| compound | system | theory | remark | result |
|---|---|---|---|---|
| reaction CO* → C* + O* on Si-terminated tetragonal WSi2(112) precovered with 9.6 CO per nm² | A = 1.24 nm² | rev-vdW-DF2 | this method missed its lab check on clean surfaces' barriers; the surface itself rearranges; an adsorbed state may be short-lived; the layer has a lower arrangement that the search missed; the search may have missed a lower arrangement of the layer; may include a further rebuilding of the surface; the layer is metastable | intrinsic activation energy of the surface step, from the adsorbed reactant 0.98 eV |
| cyclo[C(CH2CH2)CHCHCHCH]* + * → cyclo[C(CH2CH)CHCHCHCH]* + H* over Ir(100) | - | RPBE//rev-vdW-DF2 | - | intrinsic activation energy of the surface step, from the adsorbed reactant 0.21 eV |
| CH2CH(ads) → CH2C(ads) + H(ads) on the Rh(100) surface | - | RPBE//rev-vdW-DF2 | - | intrinsic activation energy of the surface step, from the adsorbed reactant 0.41 eV |
| the reaction NiCp(NO)* → Ni(Cp)* + NO* on Si-terminated NiSi2(111) precovered with 7.8 Cl per nm² | 1.15 nm² cell | RPBE//rev-vdW-DF2 | an adsorbed state may be short-lived; the surface itself rearranges; the layer rearranges into a higher form than its reference, and a lower one may exist; only an estimate, as no saddle converged; the reactant is unbound in this method, so this means little | intrinsic activation energy of the surface step, from the adsorbed reactant 2.87 eV |
| the reaction Ru(acac)2(CO)2* → Ru(acac)2(CO)* + CO* on Al-terminated RuAl(100) precovered with 22.3 Ru per nm² | 1.61 nm² cell, acac: acetylacetonate | r2SCAN+rVV10//rev-vdW-DF2 | the same calculation in rev-vdW-DF2 missed its lab check on clean surfaces' barriers; may include the slab's own magnetism; the program warned about an electronic state; the search may have missed a lower arrangement of the layer | intrinsic activation energy of the surface step, from the adsorbed reactant 1.19 eV; transition-state energy relative to the gas-phase reactant -4.35 eV |
| dissociation of adsorbed CH3OH into adsorbed CH3O and H on Ru(10-15) with 1.8 preadsorbed Cp ligands per nm² | A = 1.69 nm² | r2SCAN+rVV10//rev-vdW-DF2 | the same calculation in rev-vdW-DF2 missed its lab check on clean surfaces' barriers | intrinsic activation energy of the surface step, from the adsorbed reactant 0.60 eV; Ea,rev (from separately adsorbed products) 1.64 eV |
| reaction Al(N(CH3)2)2(iPr-amd)* → Al(N(CH3)2)2* + iPr-amd* on Al/Cu-terminated θ-CuAl2(101) | iPr-amd: N,N'-diisopropylacetamidinate | rev-vdW-DF2 | this method missed its lab check; the surface itself rearranges; DFT didn't follow the whole path | intrinsic activation energy of the surface step, from the adsorbed reactant 1.29 eV; transition-state energy relative to the gas-phase reactant -0.69 eV |
| surface reaction HCl(a) → Cl(a) + H(a) over Si-terminated Mo3Si(110) precovered by Cl at 8.9 per nm² | A = 1.35 nm² | r2SCAN+rVV10//rev-vdW-DF2 | the same calculation in rev-vdW-DF2 missed its lab check on clean surfaces' barriers; the layer rearranges into a higher form than its reference, and a lower one may exist | intrinsic activation energy of the surface step, from the adsorbed reactant 1.29 eV; Ea,rev (from separately adsorbed products) 1.27 eV; transition-state energy relative to the gas-phase reactant 0.99 eV |
| reaction MoO2(acac)2* → MoO2(CH3C(O)CHC(CH2)O)(acac)* + H* on Mo(111) | acac: acetylacetonate | optB88-vdW//rev-vdW-DF2 | the same calculation in rev-vdW-DF2 missed its lab check | intrinsic activation energy of the surface step, from the adsorbed reactant 0.34 eV; transition-state energy relative to the gas-phase reactant -6.53 eV |
| PH3* → PH2* + H* on the Si-terminated (10-11) surface of hexagonal MoSi2 | - | RPBE//rev-vdW-DF2 | - | intrinsic activation energy of the surface step, from the adsorbed reactant 0.52 eV; transition-state energy relative to the gas-phase reactant 0.08 eV |
| reaction Hf(MeCp)2(NH2)* → Hf(MeCp)2* + NH2* on Hf/N-terminated HfN(100) | - | r2SCAN+rVV10//rev-vdW-DF2 | the same calculation in rev-vdW-DF2 missed its lab check | intrinsic activation energy of the surface step, from the adsorbed reactant 1.05 eV |
| splitting of SiH3CH3* into CH3* and SiH3* on the silicon-terminated (10-12) face of NbSi2 already carrying 6.5 adsorbed bromine atoms per square nanometer | A = 1.53 nm² | r2SCAN+rVV10//rev-vdW-DF2 | the same calculation in rev-vdW-DF2 missed its lab check on clean surfaces' barriers; the surface itself rearranges; an adsorbed state may be short-lived; the layer rearranges into a higher form than its reference, and a lower one may exist | intrinsic activation energy of the surface step, from the adsorbed reactant 1.84 eV |